DFT results

| Formula | System | Functional | Remark | Cl 2p3/2 binding energy shift relative to Cl bonded to Si in gas-phase SiCl₄ [eV] |
|---|---|---|---|---|
| hydroxylated α-Al2O3(1-102), with 4.1 terminal OH and 4.1 bridging OH per nm² | Cl atom (in Cl3Si; bonded to Si; one of 3 alike) of reacted SiCl4 (split into Cl3Si (on O) and Cl (on Al)), coverage 0.82 per nm² | HSE06 ΔSCF on r2SCAN+rVV10 geometries | not checked against measurements; other products may be lower | -0.67 |